First-principles data

titanium diselenide, two-dimensional crystal
functional: DFT (PBE)
density of states N(E) averaged over approximately EF ± 0.4 eV: 0.287 states/eV per atom

Hf4CN3 (Pm-3m)
functional: r2SCAN meta-GGA
density of states N(E) averaged over approximately EF ± 0.4 eV: 0.238 states/eV per atom

Hf₂Ti₅N₇ (P1̄), tin dopant on a titanium site (site 3 of 3), 1 out of 10
functional: r2SCAN+SOC
density of states N(E) averaged over approximately EF ± 0.4 eV: 0.375 states/eV per atom

Be₂Si₂As₃P (Pm), neutral antisite beryllium on the arsenic sublattice (site 1 of 3), periodic cell with 32 atoms
functional: DFT (PBEsol)
density of states N(E) averaged over approximately EF ± 0.4 eV: 0.137 states/eV per atom

Ti7CN6 (R-3m), Zr substituting for Ti (site 4 of 4), 4.76% Zr
functional: r2SCAN meta-GGA
density of states N(E) averaged over approximately EF ± 0.4 eV: 0.381 states/eV per atom

FeCo₃Ni₃Ge (P4mm)
functional: r2SCAN meta-GGA
density of states N(E) averaged over approximately EF ± 0.4 eV: 0.683 states/eV per atom
spin polarization ratio near the Fermi energy: -55.22 %
maximum local spin moment: 2.976 μ_B

beta′-AgZn (Pm3̄m)
functional: DFT (PBE)
remark: doubtful
density of states N(E) averaged over approximately EF ± 0.4 eV: 0.243 states/eV per atom

NiB (Cmcm), neutral H interstitial, 24-atom cell
functional: DFT (PBE)
density of states N(E) averaged over approximately EF ± 0.4 eV: 0.338 states/eV per atom

Zr₃STe₅ (P3m1), bismuth dopant on a tellurium site (site 4 of 5), 1 out of 20
functional: PBE+D3(BJ)
density of states N(E) averaged over approximately EF ± 0.4 eV: 0.372 states/eV per atom

TiIrO₄ (Cmmm), aluminum dopant on an iridium site, 1 out of 4
functional: r2SCAN meta-GGA
density of states N(E) averaged over approximately EF ± 0.4 eV: 0.343 states/eV per atom

Be₃FeCoZn₃ (P4̄m2)
functional: vdW-DF-cx
density of states N(E) averaged over approximately EF ± 0.4 eV: 0.504 states/eV per atom
spin polarization ratio near the Fermi energy: -11.28 %
maximum local spin moment: 1.682 μ_B

mercury (P6/mmm), neutral vacancy (14-fold site), periodic cell with 27 atoms
functional: DFT-LDA
density of states N(E) averaged over approximately EF ± 0.4 eV: 0.265 states/eV per atom

MnSb₄ (P1̄)
functional: DFT (PBEsol)
density of states N(E) averaged over approximately EF ± 0.4 eV: 0.617 states/eV per atom
spin polarization ratio near the Fermi energy: -29.04 %
maximum local spin moment: 2.321 μ_B

AuCuSn2 (P3m1), Ag substituting for Cu (site 3 of 3), 1 in 9
functional: DFT (PBEsol)
density of states N(E) averaged over approximately EF ± 0.4 eV: 0.328 states/eV per atom

Mo₃Ir (Pm3̄n), gold dopant on an iridium site, 1 out of 8
functional: DFT-LDA
density of states N(E) averaged over approximately EF ± 0.4 eV: 1.053 states/eV per atom

InAlNSb (R3m), neutral antisite indium on the aluminum sublattice, periodic cell with 28 atoms
functional: DFT (PBEsol)
density of states N(E) averaged over approximately EF ± 0.4 eV: 0.263 states/eV per atom

Ba₂PtAuAs₂ (P6̄m2), neutral antisite gold on the platinum sublattice, periodic cell with 24 atoms
functional: BLYP
density of states N(E) averaged over approximately EF ± 0.4 eV: 0.250 states/eV per atom

ZrTaNb₂N₄ (P6̄m2)
functional: DFT (PBEsol)
density of states N(E) averaged over approximately EF ± 0.4 eV: 0.257 states/eV per atom

BaCaGa₈ (Cmmm)
functional: rSCAN
density of states N(E) averaged over approximately EF ± 0.4 eV: 0.247 states/eV per atom

GeSiCSn (P3m1), neutral antisite tin on the germanium sublattice, periodic cell with 36 atoms
functional: AM05
density of states N(E) averaged over approximately EF ± 0.4 eV: 0.108 states/eV per atom

PtCuAl3 (P-3m1), neutral Cu vacancy, 30-atom cell
functional: DFT (PBE)
density of states N(E) averaged over approximately EF ± 0.4 eV: 0.201 states/eV per atom

TaWS4 (P-6m2)
functional: optB88-vdW
density of states N(E) averaged over approximately EF ± 0.4 eV: 0.339 states/eV per atom

Si4C3Ge (Amm2)
functional: DFT (PBEsol)
density of states N(E) averaged over approximately EF ± 0.4 eV: 0.119 states/eV per atom

ScCd₃ (P6₃/mmc), lutetium dopant on a scandium site, 1 out of 6
functional: DFT (PBE)
density of states N(E) averaged over approximately EF ± 0.4 eV: 0.595 states/eV per atom

Ti₄Co₇Ge₆ (Im3̄m), ruthenium dopant on a cobalt site (6-fold site), 7.14% Ru substitution
functional: r2SCAN meta-GGA
remark: doubtful: the average over energy may be far from the value at the Fermi level itself, and can even change the other way
density of states N(E) averaged over approximately EF ± 0.4 eV: 0.462 states/eV per atom

Sn₂CGe (P4̄m2), nitrogen dopant on a carbon site, 12.5% N substitution
functional: DFT (PBE)
density of states N(E) averaged over approximately EF ± 0.4 eV: 0.234 states/eV per atom

HfMn₅As₄ (Cm)
functional: DFT (PBEsol)
density of states N(E) averaged over approximately EF ± 0.4 eV: 0.716 states/eV per atom
spin polarization ratio near the Fermi energy: -8.24 %
maximum local spin moment: 2.980 μ_B
ΔE_mix vs. C2/m Mn₃As₂ and C2/m Hf₃As₂: -14.98 meV atom⁻¹

hafnium disilicide (C2/c), germanium dopant on a silicon site (next to 4 Hf and 4 Si), 1 out of 20
functional: r2SCAN meta-GGA
density of states N(E) averaged over approximately EF ± 0.4 eV: 0.229 states/eV per atom

Ti₂CN (R3̄m), zirconium dopant on a titanium site, 7.14% Zr substitution
functional: WC
density of states N(E) averaged over approximately EF ± 0.4 eV: 0.320 states/eV per atom

FeB-type TiSi (Pnma)
functional: DFT (PBEsol)
density of states N(E) averaged over approximately EF ± 0.4 eV: 0.403 states/eV per atom

(0001)-oriented Zr₃C₂ surface (R3̄c), t_film = 5.4 Å
functional: DFT-LDA
density of states N(E) averaged over approximately EF ± 0.4 eV: 1.006 states/eV per atom

Ta₂AgAl₅ (P4/mmm), platinum dopant on a silver site, 1 out of 4
functional: DFT (PBE)
density of states N(E) averaged over approximately EF ± 0.4 eV: 0.469 states/eV per atom